First-principles data

Crystal; Symmetry; System; Functional; Remark; Result
GaSnN2; R-3m; at 7.5 GPa; LDA+SOC; -; "density of states within about 0.2 eV of the Fermi level 0.210 states/eV per atom; mean Fermi velocity 8.628 10⁵ m/s"
AgAuCd₂As₂; R3m; lattice fixed to that of AgAuCd₂Sb₂; PBE; -; density of states within about 0.2 eV of the Fermi level 0.354 states/eV per atom
NbGeCSi; P3m1; lattice fixed to that of TiGeCSi; vdW-DF-cx; -; "density of states within about 0.2 eV of the Fermi level 0.331 states/eV per atom; mean Fermi velocity 6.077 10⁵ m/s"
TiSi; Cmmm; -; PBEsol+SOC; -; density of states within about 0.2 eV of the Fermi level 0.536 states/eV per atom
WBiI; P6̄m2; -; LDA (VWN); -; density of states within about 0.2 eV of the Fermi level 0.979 states/eV per atom
AuAg₂Sn₂; Aea2; -; PBEsol+SOC; -; density of states within about 0.2 eV of the Fermi level 0.309 states/eV per atom
IrPt2NiSi4; Pm; -; WC; -; density of states within about 0.2 eV of the Fermi level 0.262 states/eV per atom
K₃SbAs₂Cl₂; Fmm2; under 3 GPa pressure; PBE+D3(BJ); doubtful; density of states within about 0.2 eV of the Fermi level 0.180 states/eV per atom
LiCu; Pm-3m; -; PW91; -; "density of states within about 0.2 eV of the Fermi level 0.304 states/eV per atom; mean Fermi velocity 8.103 10⁵ m/s"
NbTaW₂Mo₄; R3̄m; -; PBEsol; -; density of states within about 0.2 eV of the Fermi level 0.452 states/eV per atom
HfPdTe₄; P2/m; -; r²SCAN; -; density of states within about 0.2 eV of the Fermi level 0.409 states/eV per atom
ZrMoN₂; P3̄m1; -; PBE; -; "density of states within about 0.2 eV of the Fermi level 0.334 states/eV per atom; mean Fermi velocity 3.490 10⁵ m/s"
AgCuNiSn; F4̄3m; +1% equibiaxial strain in (001); PW91; -; "density of states within about 0.2 eV of the Fermi level 0.415 states/eV per atom; mean Fermi velocity 8.070 10⁵ m/s; energy relative to the unstrained cell 0.374 meV/atom; mean in-plane stress, positive in tension 0.418 GPa"
PbSnBi2; P3m1; -; PBE; -; density of states within about 0.2 eV of the Fermi level 0.293 states/eV per atom
Pt₃PdGeSi₃; Pm; under 16 GPa pressure; r²SCAN; -; density of states within about 0.2 eV of the Fermi level 0.206 states/eV per atom
TiMoRu₃Co₃; P4mm; -; TPSS; -; density of states within about 0.2 eV of the Fermi level 1.148 states/eV per atom
L12 Ag₃Au; Pm3̄m; -; PBEsol; -; density of states within about 0.2 eV of the Fermi level 0.307 states/eV per atom
RhAl₂; Fm3̄m; lattice fixed to that of PtAl₂; r²SCAN; -; "density of states within about 0.2 eV of the Fermi level 0.469 states/eV per atom; mean Fermi velocity 8.292 10⁵ m/s"
HfTa3C4; Pm-3m; -; PBEsol; -; density of states within about 0.2 eV of the Fermi level 0.278 states/eV per atom
WTaSb₂; P6̄m2; -; rSCAN; -; "density of states within about 0.2 eV of the Fermi level 0.652 states/eV per atom; mean Fermi velocity 3.676 10⁵ m/s"
CoFe₂Ni; Pmm2; lattice fixed to that of CoPd₂Ni; r²SCAN; -; "density of states within about 0.2 eV of the Fermi level 0.938 states/eV per atom; spin polarisation near the Fermi level -70.44 %; largest spin moment on one atom 3.091 μB"
HfSnSe4; Cmmm; -; PBE; -; density of states within about 0.2 eV of the Fermi level 0.210 states/eV per atom
WMoN₂; P3̄m1; +1% equibiaxial strain in (0001); PBE; -; "density of states within about 0.2 eV of the Fermi level 0.450 states/eV per atom; mean Fermi velocity 7.108 10⁵ m/s; energy relative to the unstrained cell 3.921 meV/atom; mean in-plane stress, positive in tension 6.206 GPa"
CoCu₂Al₆; I4/mmm; under 3 GPa pressure; rev-vdW-DF2; -; density of states within about 0.2 eV of the Fermi level 0.401 states/eV per atom